First-principles data

Ni(dmap)2 + H → Ni(CH3N(CH3)CHCH(CH3)O)(dmap) + H2 (abstraction, gas phase), dmap: 1-dimethylamino-2-propoxide
functional: PW6B95-D3(BJ)//ωB97X-D3(BJ)
remark: the same calculation in ωB97M-V missed its lab check on activation energies; spin-contaminated
activation enthalpy at 298 K relative to the separated reactants on the doublet surface: 17.1 kJ mol⁻¹

SiMeCl3 adsorbed on hydroxylated monoclinic ZrO2(-111), with 4.5 bridging OH per nm², coverage 0.75 per nm², reacted: split into SiCH3Cl2 (on O and Zr) and Cl (on Zr), 1 Si-Cl bond opened
functional: rev-vdW-DF2//r²SCAN+rVV10
remark: not checked against measurements; other products may be lower
reaction energy for chemisorption from the gas, with reaction at the surface (negative = exothermic): -2.06 eV

gaseous Ru(O2CH), name: (formato)ruthenium
functional: B2GP-PLYP-D3(BJ)//ωB97X-D3(BJ)
remark: the doublet is spin-contaminated, so the true gap may differ much
change in electronic energy from quartet to doublet: 0.54 eV

La- and Nb-codoped o-HfO2 (Pca2₁), La at 12.5% and Nb at 12.5% of the cation sublattice, zero pressure, one Hf24La4Nb4O64 SQS
functional: LDA
remark: not checked against measurements
a: 5.222 Å
b lattice parameter: 5.049 Å
cell length c: 5.066 Å

Sc- and P-codoped o-HfO2 (Pca2₁), Sc at 9.38% and P at 9.38% of the cation sublattice, zero pressure, one Hf26Sc3P3O64 SQS
functional: r²SCAN
average clamped static dielectric constant: 21.7
long-axis (a) static dielectric constant, strain-clamped: 19.2
static dielectric constant along b at fixed strain: 21.3
low-frequency dielectric constant along [001], the polar axis, at constant strain: 24.6

HfZrO4 (space group Cmmm), interstitial Na
functional: r²SCAN
sodium Bader net charge at a total defect charge of +1: 0.82 e

CaF2 (space group Fm-3m, cubic), nitrogen interstitial defect
functional: DD-RSH-CAM
remark: the guest may have taken a host atom's site
nearest-neighbour N–Ca distance, charge state -3: 2.12 Å

reaction TiI4* + SiCl3* → TiI3* + SiCl3I* on Si-terminated C49-TiSi2(021) (axes a < c < b)
functional: optB88-vdW//rev-vdW-DF2
remark: the same calculation in rev-vdW-DF2 missed its lab check; the surface itself rearranges; close to its periodic image, so may depend on the cell's size; further bonds break past the saddle
Ea relative to separately adsorbed reactants: 0.99 eV